DFT results

With r2SCAN meta-GGA, we obtain for tetragonal Al$_2$CoCuPt$_2$Ti$_2$ (P$\bar{4}$m2) a volume dependence of the magnetic moment, ∂ln m/∂ln V of 0.48 and a K of 184 GPa.
Calculations on Sb-121 Moessbauer spectrometry of hexagonal Sb$_4$Y$_5$ (P6$_3$/mcm) with r2SCAN+rVV10 yield a mean IS (vs. InSb) of 1.23 mm/s.
With r2SCAN meta-GGA, we obtain for monoclinic MgO$_5$SiSn (C2/c) an effective mass of electrons at an angle of 10° to the normal of the ab plane of 0.37 m₀, an electron mass 10° off the a-axis of 0.39 m₀ and a m$_e$* along b of 0.41 m₀.
Calculations on monoclinic ILi$_2$Na$_3$O$_6$ (C2/m) with r2SCAN meta-GGA yield a mean Bader basin volume V$_{Bader}$ of Na of 8.0 Å^3, a mean Bader basin volume V$_{Bader}$ of Li of 3.5 Å^3, a mean Bader basin volume V$_{Bader}$ of I of 8.5 Å^3 and a mean Bader basin volume V$_{Bader}$ of O of 16.7 Å^3.
With r2SCAN meta-GGA, we obtain for orthorhombic HfMgMnSe$_4$ (Imma) an average electron effective mass of 0.52 m₀.
With r2SCAN+U, we obtain for monoclinic BiLa$_2$NiO$_6$ (P2$_1$/c) a density of states at the Fermi level of 0.074 per eV per atom.
With r2SCAN meta-GGA, we obtain for tetragonal Nb$_7$Ru (I4/mmm) a density of states at the Fermi level of 0.77 per eV per atom.
With HSE06 hybrid DFT, we obtain for BaAgScTe₂Se (Cmcm) a calculated smallest direct band-gap energy E$_g$,dir of 1.60 eV, a calculated SOC-corrected band gap of 1.04 eV and a calculated minimum vertical band gap in the presence of SOC of 1.41 eV.